| crystal | space group | method | result |
|---|---|---|---|
| Cu2HgGeS2Te2 | C2 | PET-OMat-S (machine-learned potential) | minimum optical phonon frequency ω_min at the Γ point (imaginary modes negative) 37.66 cm⁻¹ |
| MgZn3S4 | P3m1 | r2SCAN | minimum optical phonon frequency ω_min at the Γ point (imaginary modes negative) 53.65 cm⁻¹; direction-averaged lattice contribution to the thermal conductivity at room temperature 18.22 W m-1 K-1; in-plane (⊥ c) lattice thermal conductivity at room temperature 20.31 W m-1 K-1; c-axis κ_lat at room temperature 14.05 W m-1 K-1; average κ_L at room temperature (isotopically pure) 19.04 W m-1 K-1 |